Computed values

Compound	Symmetry	Functional	Theoretical bandgap energy [eV]
BiPbCs	Pnma	HSE	1.31